AgSr2O2I in R-3m, no. 166 by DFT (PBEsol) => unit cell dimension a 4.045 Å, cell parameter along the c axis 30.75 Å, ρ_calc 5.054 g/cm³, mean distance to the closest neighbouring atom 2.381 Å
Hf2PdNi3Al2 in P3m1 by DFT (r2SCAN) => unit cell dimension a 4.098 Å, cell parameter along the c axis 8.156 Å, ρ_calc 9.708 g/cm³, mean distance to the closest neighbouring atom 2.503 Å
PuGa in I4/mmm, +0.75% uniaxial strain along [110] by DFT (PBEsol) => unit cell dimension a 6.212 Å, cell parameter along the c axis 8.422 Å, ρ_calc 12.83 g/cm³, mean distance to the closest neighbouring atom 2.843 Å, shortest bond length from Ga to its first coordination sphere 2.636 Å, largest Ga–ligand distance in the first coordination shell 2.636 Å
AlFeSi2 in Cmcm, no. 63, under uniaxial strain of +3% in the [001] direction by DFT (r2SCAN) => unit cell dimension a 3.435 Å, b-axis length 8.313 Å, cell parameter along the c axis 7.283 Å, ρ_calc 4.439 g/cm³, mean distance to the closest neighbouring atom 2.361 Å, shortest bond length from Al to its first coordination sphere 2.355 Å